Y5Rh2Pd in I4/mcm, no. 140 was studied in r²SCAN, where its electrons per atom (filled shells, Y 4d) equals 1.9, its band centre from the Fermi level (filled shells, Y 4d) equals -2.02 eV, its electrons per atom (filled shells, Rh 4d) equals 8.4, its band centre from the Fermi level (filled shells, Rh 4d) equals -2.68 eV, its electrons per atom (filled shells, Pd 4d) equals 9.3 and its band centre from the Fermi level (filled shells, Pd 4d) equals -3.13 eV.
Within r²SCAN, MnCu5Sn2 in P4/mmm, no. 123 is found to have a plasma frequency of 6.10 eV, a rms Fermi velocity of 8.64 ×10⁵ m/s, a resistivity times mean free path of 12.4 ×10⁻¹⁶ Ω m², a lowest plasma frequency of 5.78 eV, a highest plasma frequency of 6.26 eV and a resistivity times mean free path along best axis of 11.6 ×10⁻¹⁶ Ω m².
Within r²SCAN, SrMg2In9 in P4/mmm is found to have an interband ε2 (3 eV) of 6.7 and an interband ε2 (5 eV) of 1.7.
wolframite-type scandium tantalate was studied in r²SCAN, where its elastic constant (C11) equals 293 GPa, its elastic constant (C12) equals 157 GPa, its elastic constant (C13) equals 158 GPa, its elastic constant (C22) equals 265 GPa, its elastic constant (C23) equals 105 GPa and its elastic constant (C33) equals 326 GPa.
Within r²SCAN, BaIr2GeB in I4mm is found to have a colour CIELAB (L*) of 67, a colour CIELAB (a*) of -1, a colour CIELAB (b*) of 3 and a colour CIELAB (C*) of 3.
Within r²SCAN+U, CrSnIrO6 in P42nm, no. 102 is found to have a site moments (Cr) of 2.31 μB and a site moments (Ir) of -0.74 μB.
Rb2YBiS4 in P2/m, no. 10 was studied in r²SCAN+rVV10, where its electrons per atom (filled shells, S 3p) equals 4.9 and its band centre from the valence band top (filled shells, S 3p) equals -1.72 eV.
Within r²SCAN, Ca2Cu3AgAl4 in P-4m2, no. 115 is found to have a permittivity at 633 nm (ε1) of -14 and a permittivity at 633 nm (ε2) of 12.
Within r²SCAN+U, NiP2O7 in C2, no. 5 is found to have a formation energy of -1.77 eV/atom.
Within r²SCAN, SrRhSn in C2/m, no. 12 (remark: metallic, and in good metals electrons carry most of the heat) is found to have a bulk over shear modulus of 1.85, a longitudinal sound speed of 3.49 km/s, a transverse sound speed of 1.95 km/s, a mean sound speed of 2.17 km/s, a Debye temperature of 218 K and a minimum lattice thermal conductivity of 0.47 W/(m K).
SrMo2Si2C in P4/mmm, no. 123 was studied in r²SCAN, where its unscreened plasma energy of free electrons equals 3.60 eV, its least unscreened plasma energy over polarisations equals 2.41 eV, its lowest plasmon equals 17.11 eV, its sunlight absorbed by an opaque piece equals 47 %, its daylight through a 10 nm film equals 22 % and its width of hyperbolic range equals 0.00 eV.
Within r²SCAN, TiTa3Mo2 in P4/mmm, no. 123 is found to have a mean Bader charge (Ti) of 0.93 e, a mean Bader charge (Ta) of 0.12 e and a mean Bader charge (Mo) of -0.65 e.
Ti4MoTe4 in I4/m, no. 87 was studied in r²SCAN, where its volume equals 23.0 Å³/atom.
Within r²SCAN+rVV10, platinum diselenide (PtSe2) in R-3m, no. 166 is found to have a shear modulus of 24.1 GPa, a Young's modulus of 61.2 GPa, a Poisson ratio of 0.27, a density of 8.89 g/cm³, a hydrostatic bulk modulus of 28.0 GPa and a universal anisotropy index of 4.9. As measured, PtSe2 (P-3m1) has a density of 9.53 g/cm³.
CdInAsS in R3m, no. 160 was studied in r²SCAN+rVV10 shifted to the HSE06 gap, where its calculated onset above band gap equals 0.05 eV, its onset of direct absorption at 10 per μm equals 2.33 eV, its direct absorption at 589 nm equals 6.4 per μm and its efficiency of an ideal solar cell 0.5 μm thick by direct absorption equals 27.7 %.
Ba2Zn2B6O13 in P-1, no. 2 was studied in r²SCAN shifted to the HSE06 gap, where its refractive index at long wavelengths equals 1.65, its electronic permittivity equals 2.74, its refractive index at 589 nm equals 1.67, its birefringence at long wavelengths equals 0.069, its birefringence at 589 nm equals 0.072 and its Abbe number equals 67.